Computed values

Q: What does LAK give for the (112̄0) surface of ordered AlP₀.₄As₀.₆ (R3m) (7.9-Å-thick slab) (remark: doubtful: it includes the strain energy of another functional's geometry)?
A: The specific surface energy is 0.9 J/m^2.